B2GP-PLYP-D3(BJ)//ωB97X-D3(BJ) run on the gas-phase dissociation YCl3(thf) → YCl3 + THF, thf: tetrahydrofuran (remark: not checked against measurements) finished: energy required to break the bond at T = 0 K = 1.70 eV
CCSD(T)//ωB97X-D3(BJ) run on gas-phase dissociation InBr3(OMe2) → InBr3 + Me2O (remark: not checked against measurements) finished: energy required to break the bond at T = 0 K = 1.02 eV
CCSD(T)//ωB97X-D3(BJ) run on gas-phase dissociation SnMe3(OMe) → SnMe3 + OCH3 (remark: not checked against measurements) finished: energy required to break the bond at T = 0 K = 3.63 eV
r²SCAN-D4//ωB97X-D3(BJ) run on gas-phase dissociation Hf(NMe2)3(OAc) → Hf(NMe2)2(OAc) + NMe2 (remark: not checked against measurements) finished: energy required to break the bond at T = 0 K = 3.93 eV